When the reaction HfCl4 → HfCl3* + Cl* at a full inhibitor layer of (dimethylamino)trimethylsilane (bound by SiMe3(NMe2) → SiC5H14N* + ½ H2; 2.0 per nm²) on bare Cu(100) surface (1.01 nm² supercell) is calculated with r2SCAN+rVV10 (remark: the inhibitors move aside, over an unknown barrier), the Bader charge of the reacting Cu atom at the transition state is 0.16 e, the Bader charge of the reacting Hf atom at the transition state is 2.25 e and the Bader charge of the reacting Cl atom at the transition state is -0.63 e.
When the reaction Mo(cht)(CO)3 → C10H7MoO3* + H* (by C-H scission; Mo(cht)(CO)3 = tricarbonyl(cycloheptatriene)molybdenum) on Cu2O(100) surface bearing 5.6 bridging OH groups per nm², representing the native oxide of copper (1.43 nm² supercell) is calculated with r2SCAN+rVV10, the Bader charge of the reacting Cu atom at the transition state is 0.57 e, the Bader charge of the reacting O atom at the transition state is -1.18 e, the Bader charge of the reacting C atom at the transition state is -0.40 e and the Bader charge of the reacting H atom at the transition state is 0.40 e.